DFT results

Formula & Space group & System & Theory & Remark & Result & experiment \\
\hline
orthorhombic RbCsO$_2$ & Imm2 & - & DFT-PBEsol & without LO-TO splitting & highest Γ-point phonon frequency 833 1/cm & - \\
marcasite-type FeP$_2$ & - & neutral antisite phosphorus on the iron sublattice, P-rich environment, 24 atoms per supercell & PET-OMat-S (machine-learned potential) & - & E$_{form}$ 1.72 eV & - \\
AlAs & - & neutral aluminum vacancy, 54-site supercell & DFT-PBEsol & doubtful: the moment doesn't fit the electron count, so bands are partly filled on this k-mesh & calculated widest DOS gap near the Fermi level E$_F$ 0.994 eV; calculated energy gap between occupied and unoccupied states 0.000 eV & undoped AlAs (F-43m): band gap 2.16 eV (298 K) \\
Hf3Zr2S3Se7 & P3m1 & Cl substituting for S (site 3 of 3), 1 in 9 & rVV10 & doubtful & total spin moment m$_s$ of the cell 0.473 μB; maximum local spin moment 0.061 μB & - \\